cubic intermetallic NbMnFe4 (space group F-43m) by r2SCAN meta-GGA -> average volume of niobium atoms by Bader partitioning 14.8 Å³, average volume of manganese atoms by Bader partitioning 12.8 Å³, average volume of iron atoms by Bader partitioning 12.8 Å³